Computed values

amorphous In-Zn oxide (In:Zn = 1:2), In atom (bonded to 5 O at 2.09 to 2.31 Å), defect-free, quenched sample 1; r2SCAN with semicore states (remark: such values missed their lab check, which had only other elements; a learned potential made the glass); nuclear quadrupole interaction constant C_Q(¹¹⁵In): -181 MHz
elementary step cyclo[C(CHCH2)CHCHCHCH]* ⟶ cyclo[C(CCH2)CHCHCHCH]* + H* on the Ni-terminated (100) facet of δ-Ni2Si in the cell setting b < a < c; harmonic transition-state theory on r2SCAN+rVV10//rev-vdW-DF2 (remark: the same calculation in rev-vdW-DF2 missed its lab check on barriers); log10(k_f/s⁻¹) at 200 °C: 2.6; log10(k_f/s⁻¹) at 300 °C: 4.4; log10(k_f/s⁻¹) at 400 °C: 5.7; log10 k_b (s⁻¹ per site, unit coverages) at 300 °C: 11.0
IGZO (ZnInGaO4) (R3m), substitutional bromine on the oxygen site (Br_O), lattice site of multiplicity 3 and Wyckoff letter a, bonded to 1 Ga and 3 Zn, bond lengths averaging 1.98 Å; r2SCAN with HSE06 band edges + a hydrogenic model with r2SCAN's band mass (remark: the host's gap may be too narrow; this method missed its lab check); donor level (+/0) above E_v: 3.00 eV; donor level (+/0) below E_c: 0.03 eV
cyclo[CH(O)CH2CH2CHCHCH2CH2CH](ads) + O(ads) → cyclo[CCH(O)CH2CH2CHCHCH2CH2](ads) + OH(ads) on Ir(111); rev-vdW-DF2; length of the breaking C-H bond in the transition state: 1.32 Å; d(H–O) at the transition state for the incipient bond: 1.27 Å; ν_imag of the transition state (magnitude, slab frozen): 1388 cm⁻¹; net adsorbate charge at the transition state from Bader analysis: -1.07 e; ZPE difference between transition state and initial state: -0.08 eV
solution-phase reaction NH2OH + Si(OH)(OSiH3)3 → Si(OH)(ONH2)(OSiH3)2 + SiH3(OH) (solvent: water), un-ionized molecules at 1 M in pure water, without explicit solvation; DLPNO-CCSD(T)/CBS//B3LYP-D4 plus ωB97M-V/SMD solvation (remark: checked against only a few measurements); Gibbs free energy change for the reaction at 25 °C: 17.6 kJ/mol
amorphous In-Ga mixed oxide with a molar In-to-Ga ratio of 1:1, In atom (neighbours O at 2.08, 2.14, 2.26, 2.33 and 2.41 Å; H at 1.78 Å; nearest metal Ga at 2.92 Å; 1.78 Å from the defect) at interstitial H (charge -1; as H on metal; nearest metals In at 1.8 Å, Ga at 2.1 Å, In at 2.3 Å, Ga at 3.3 Å and In at 3.4 Å); LAK on r2SCAN geometries (remark: such values missed their lab check, which had only other elements; a learned potential made the glass; usually not the lowest form at this charge); nuclear quadrupole interaction constant C_Q(¹¹⁵In): 329 MHz; electric-field-gradient (EFG) asymmetry η: 0.53
wurtzite zinc monoxide, substitutional silver on the zinc site (Ag_Zn), charge 0, spin 1/2, about C3v symmetry, nucleus: Zn with 4 O at 1.96 to 2.00 Å, 3.26 Å from the atom with the most spin, mean of 3 alike; r2SCAN on HSE06 geometries (remark: the isotropic part lacks core polarization); a_iso(⁶⁷Zn): -7.22 MHz; Zn-67 anisotropic HFCC A_dip (A∥ = A_iso + 2A_dip): -0.93 MHz
SiHI* → SiI* + H* on Ni/Si-terminated NiSi(111); harmonic transition-state theory on rev-vdW-DF2 (remark: this method missed its lab check on barriers; the saddle has no imaginary mode on a rigid slab); log10(k_f/s⁻¹) at 200 °C: 7.7; log10(k_f/s⁻¹) at 300 °C: 8.5; log10(k_f/s⁻¹) at 400 °C: 9.1; log10 k_b (s⁻¹ per site, unit coverages) at 300 °C: 1.2
diamond-cubic germanium (Fd-3m), substitutional aluminum dopant neighboring a substitutional nitrogen dopant (Al_Ge–N_Ge), at the experimental lattice parameters, charge state 0; r2SCAN; mean QTAIM charge q(Ge) of 3 atoms 2.6 Å from the centre of the defect: 0.36 e; mean QTAIM charge q(Ge) of 3 atoms 3.1 Å from the centre of the defect: -0.44 e; mean QTAIM charge q(Ge) of 5 atoms 4.0 Å from the centre of the defect: -0.01 e; mean QTAIM charge q(Ge) of 2 atoms 4.3 Å from the centre of the defect: -0.01 e; mean QTAIM charge q(Ge) of 3 atoms 4.7 Å from the centre of the defect: -0.01 e
amorphous SnO2; HSE06 (remark: a learned potential made the glass; not checked against measurements); Sn contribution to the conduction band minimum: 44 %; O contribution to the conduction band minimum: 56 %
CH* on Cu(111), 0.9 nm² surface supercell; r2SCAN+rVV10//rev-vdW-DF2 (remark: the surface itself rearranges; at best metastable in rev-vdW-DF2); mean formation energy per adsorbate at 8.9 per nm², against CH4(g) and H2(g): 2.55 eV
gaseous SiH(OH)2, name: hydridodihydroxosilicon; ωB97M-V//ωB97X-D3(BJ) (remark: not checked against measurements); VIE: 8.01 eV; adiabatic ionization energy: 6.71 eV; EA (vertical): 0.49 eV; AEA: 1.21 eV; vertical electron detachment energy of the anion: 1.91 eV
O_i in a-Ga-Zn-O (Ga:Zn = 2:1), peroxide-type site, coordination in charge state 0: O_a (Ga 1.89 Å, Zn 2.22 Å), O_b (Ga 1.86 Å, Zn 2.05 Å), Fermi level: CBM, reference: ½O2; HSE06 (remark: a learned potential made the glass; not checked against measurements, and a related check on crystals missed; a single hole may be bound too weakly; one site in one model); E^f (q = -1): -0.26 eV
gas-phase reaction SiCl3(NHEt) → SiHCl3 + HN=CHMe; PBE0-D3(BJ) (remark: not checked against measurements); enthalpy of activation at 298 K (one step): 286.7 kJ/mol; single-step entropy of activation, ΔS‡, at 298 K and 1 bar: -10 J/(mol K)
NO adlayer on the Si-terminated ZrSi2(021) surface (c < a < b), 0.92 nm² surface supercell; r2SCAN+rVV10//rev-vdW-DF2 (remark: not checked against measurements; the surface itself rearranges; at best metastable in rev-vdW-DF2; lies above a mixture of thinner and denser layers in rev-vdW-DF2); average binding energy per adsorbate at 4.4 per nm², with negative meaning bound: -2.44 eV; average binding energy per adsorbate at 6.6 per nm², with negative meaning bound: -2.43 eV
the gas-phase dissociative ionization e⁻ + ReO3F → ReO2F + O⁺ + 2 e⁻; B2GP-PLYP-D3(BJ)//ωB97X-D3(BJ) (remark: not checked against measurements); thermochemical threshold at 0 K: 19.77 eV
(0001) face of beta-Si3N4 bearing 6.0 NH2 and 6.0 NH species per square nanometre, Si atom (in C2H6ClSi; bonded to 2 C and Cl, and to N of the surface) of the adsorbed product of the step N-H* + SiMe3Cl → N-SiMe2Cl* + CH4, adsorption density 0.67 nm⁻²; PBEsol ΔSCF on r2SCAN+rVV10 geometries (remark: its lab check passed, but had no case like this; the product may have lower forms); Si 2p3/2 binding energy (referenced to the vacuum level of the adsorbate-free surface, calibrated to one measured line): 105.40 eV; Si 2p3/2 chemical shift referenced to the substrate's own Si 2p3/2 line: 0.85 eV
amorphous In-Ga-Zn oxide (In:Ga:Zn = 3:2:1), O atom (bonded to 3 In and 1 Zn; 2.99 Å from the defect) at an O vacancy (charge +2; the missing O was bonded to 2 In and 1 Ga; nearest metals In at 2.2 Å, Ga at 2.3 Å, In at 2.6 Å, In at 3.0 Å and Ga at 3.4 Å); r2SCAN (remark: such values missed their lab check; a learned potential made the glass); NQCC C_Q for ¹⁷O: 2.91 MHz; electric-field-gradient (EFG) asymmetry η: 0.15
adlayer of N(CH3)2 on Al-terminated γ-TiAl(110), 1.37 nm² surface supercell; optB88-vdW//rev-vdW-DF2 (remark: not checked against measurements); coverage-dependent average formation energy per adsorbate, θ = 5.1 nm⁻², relative to CH4, NH3 and H2 in the gas phase: 1.13 eV; coverage-dependent average formation energy per adsorbate, θ = 5.8 nm⁻², relative to CH4, NH3 and H2 in the gas phase: 1.31 eV
the aqueous cleavage of the Si-N bond of Si(NH2)2F-NH2 (a cluster model of silicon nitride) by HF2⁻, 3 further explicit waters, etchant at 1 mol/L, associative path; LC-ωPBE-D3(BJ)/SMD//B3LYP-D4 (remark: this method missed its lab check; ωB97M-V's Si-N barriers are far below those from measured etch rates); largest free energy barrier at 25 °C measured from the reactants or any preceding minimum: 41.6 kJ/mol; log10 of the pseudo-first-order Eyring rate constant per bond in s⁻¹ at 25 °C and 1 mol/L etchant: 5.5
the intermediate in the aqueous cleavage of the Si-N bond of Si(NH2)3-N(CH3)2 (a cluster model of SiCN) by H3PO4, 3 further explicit waters, etchant at 1 mol/L, associative path; at this point: adduct; B3LYP-D4/C-PCM; Si–N distance to the leaving group: 2.009 Å; d(Si–O) of the new bond: 1.671 Å; angle θ between the newly formed bond and the bond to the leaving group (LG): 87 deg
non-crystalline SiO2 carrying 4.1 OH per nm² of surface, C atom (in C8H11O2Si; bonded to 3 H and O; one of 2 alike) of the adsorbed product of the step O-H* + SiPh(OMe)3 → O-SiPh(OMe)2* + MeOH, adsorption density 0.69 nm⁻²; HSE06 ΔSCF on r2SCAN+rVV10 geometries (remark: its lab check passed, but had no case like this; one small patch, and a learned potential made the glass; the surface is metastable, as it has a lower form; the product may have lower forms); C 1s binding energy (referenced to the vacuum level of the adsorbate-free surface, calibrated to one measured line): 292.46 eV
Si on the Al site at the Σ3 (111)[1-10] symmetric tilt grain boundary of CsCl-type RuAl, solute coverage 6.49 atoms/nm²; r2SCAN + Landauer transport (remark: this method missed its lab check on pure metals' clean boundaries; the solute hardly binds there; the solute's site lies off the boundary plane; may not be converged); change in specific resistance relative to the clean grain boundary: 0.030 fΩ m²; resistance–area product (RA): 1.53 fΩ m²; mean electron reflectance: 68.0 %; Landauer conductance per unit area: 0.4436 ×10¹⁵ S/m²
gas-phase abstraction Ir(EtCp)(chd) + H → Ir(cyclo[C(CHCH3)CHCHCHCH])(chd) + H2, chd: 1,3-cyclohexadiene; ωB97M-V//ωB97X-D3(BJ) (remark: this method missed its lab check on activation energies); enthalpy of activation at 298 K (doublet pathway, from separated reactants): 23.6 kJ/mol